First-principles data

| Crystal | Case | Theory | Remark | Result |
|---|---|---|---|---|
| In on Hf's site near the interface of amorphous HfO2 on amorphous In3GaZn2O8 | 1.2 Å into the amorphous HfO2 from interface 2, at a site bonded to 6 O | DFT-HSE06 | one site in one model; a metastable level; this method missed its lab check; includes rebonding | unrelaxed trap level (0 → -1, initial-state geometry) above the valence band top of amorphous In3GaZn2O8 2.70 eV; lattice relaxation energy following the vertical 0 → -1 transition 1.71 eV; ΔQ (0/-1) 15.0 amu^½ Å |
| interstitial O near the a-Al2O3/a-In3GaZn2O8 interface | 2.6 Å from interface 2 on the a-In3GaZn2O8 side, q = +1: 1 O + 1 Zn neighbours, q = -2: 1 Ga + 1 In + 1 Zn neighbours | DFT-HSE06 | one site in one model; the glass itself may hold the carrier; not converged with the cell's size; this method missed its lab check; includes rebonding | unrelaxed trap level (+1 → 0, initial-state geometry) above the valence band top of amorphous In3GaZn2O8 2.92 eV; lattice relaxation energy following the vertical +1 → 0 transition 1.98 eV; ΔQ (+1/0) 13.1 amu^½ Å |